orthorhombic Ag3Cu4Al5 (#35), at 20 gigapascals / DFT-PBEsol / volume per atom 13.0 Å3/atom
Zr2Ta5C7 (C2/m), +1.6% uniaxial strain along [001] / MACE-MPA-0 (machine-learned potential) / volume per atom 11.7 Å3/atom
monoclinic Mn6FeO8 (#12) / PBE+U / volume per atom 14.6 Å3/atom
triclinic TaNbP2 (#1), Imm2 ordering / PET-MAD-S 1.6+D3(BJ) (machine-learned potential) / volume per atom 15.6 Å3/atom